Task: estimate the DFT-r2SCAN result for CuCsF5 (C2/m).
Answer: formation energy per atom -1.9 eV per atom

Task: estimate the DFT-r2SCAN result for Hf6Rh3Au4Sn7 (R3).
Answer: formation energy per atom -0.6 eV per atom

Task: estimate the DFT-r2SCAN result for YNaSe2 (C2/m).
Answer: formation energy per atom -2.0 eV per atom

Task: estimate the r2SCAN+rVV10 result for Sn2OF2 (C2/m).
Answer: formation energy per atom -2.0 eV per atom

Q: What does DFT-r2SCAN give for CrFeGe2 (P21)?
A: The formation energy per atom is 0.1 eV per atom.

Task: estimate the r2SCAN+D4 result for P5Cl3O9 (Cm).
Answer: formation energy per atom -1.7 eV per atom

Task: estimate the r2SCAN+U result for Fe2Cs3F9 (P63/mmc).
Answer: formation energy per atom -2.9 eV per atom

Task: estimate the DFT-PBE result for K4PbO4 (P-1).
Answer: formation energy per atom -1.3 eV per atom

Q: What does DFT-r2SCAN give for Ag3Hf4 (I4/mmm)?
A: The formation energy per atom is -0.1 eV per atom.

Task: estimate the r2SCAN+rVV10 result for ScZnCsSe3 (Cmcm).
Answer: formation energy per atom -1.6 eV per atom

Measurements on PbS (Fm-3m) find a formation enthalpy of -100.4 kJ/mol (298 K).
Task: estimate the r2SCAN+rVV10 result for lead sulfide (Pnma).
Answer: formation energy per atom -0.7 eV per atom

Q: What does DFT-r2SCAN give for LiAgCuO2 (C2/m)?
A: The formation energy per atom is -1.0 eV per atom.